| crystal | symmetry | functional | bulk modulus B [GPa] |
|---|---|---|---|
| Y2ScSn2 | P4/mbm | r²SCAN | 71 |
| CaZn6Al | P4/mmm | r²SCAN | 65 |
| CaHf2Zn9 | R-3m | r²SCAN | 97 |
| LaMg6In2 | P4/mmm | r²SCAN | 45 |
| ScMgRhIr | F-43m | r²SCAN | 155 |
| TmPdGe | Imm2 | r²SCAN | 115 |
| Pd4Pt4Sn | I4/mmm | r²SCAN | 215 |
| Pd2O3 | Cmmm | r²SCAN | 196 |
| SrCaMnO4 | I4mm | r2SCAN+U | 147 |
| Dion–Jacobson layered perovskite RbCa2Nb3O10 | - | r²SCAN | 100 |
| ordered Hf0.75Zr0.25Zn | P4/mmm | r²SCAN | 123 |
| Sc4ZrCo5 | P4/mmm | r²SCAN | 107 |
| Gd3WB7 | Cmcm | r²SCAN | 168 |
| BaCu4As3 | P4/mmm | r²SCAN | 73 |
| URuSb2 | P4/nmm | r²SCAN | 85 |
| NiFeSe4 | P2_1/c | r²SCAN | 91 |
| C28H34CuN4O6 | P-1 | r2SCAN+rVV10 | 14 |
| Hf2Ni3PdAl2 | P3m1 | r²SCAN | 167 |
| Rb4KHg3F12 | Im-3m | r²SCAN | 45 |
| HfNiAu | I4mm | r²SCAN | 174 |
| Ti4Ta2Nb2Mo | P-1 | r²SCAN | 156 |
| C16H8S3 | Pmn2_1 | r2SCAN+rVV10 | 14 |
| Sc2VCo3 | R-3m | r²SCAN | 162 |
| La7GeP5 | Cmcm | r2SCAN+rVV10 | 66 |
| Y3ScGa2 | Ibam | r²SCAN | 60 |
| CaBiMn2O6 | Pmn2_1 | r2SCAN+U | 175 |
| HfNiRhPt | Pmmm | r²SCAN | 227 |
| Ba2MnTe2F2 | P-4m2 | r2SCAN+rVV10 | 45 |
| Sc8Ru2Zn | Imm2 | r²SCAN | 82 |
| Sm(IO3)3·2H2O | P-1 | r2SCAN+rVV10 | 32 |
| ErCuIn | P-62m | r²SCAN | 87 |
| BaMgGeS4 | Fdd2 | r2SCAN+rVV10 | 38 |